Simulation summary

Crystal; Case; Method; Remark; TS energy vs. gas-phase reactant [eV]
CH3CH2I* → CH3CHI* + H* on Mo(110) precovered with 3.6 PF3/nm²; 1.12 nm² cell; r2SCAN+rVV10//rev-vdW-DF2; "the same calculation in rev-vdW-DF2 missed its lab check on clean surfaces' barriers; the path may rise further; any barrier to entering the layer is left out; only an estimate, as no saddle converged; further bonds break past the saddle; the top lies below the separated reactants or products"; -1.21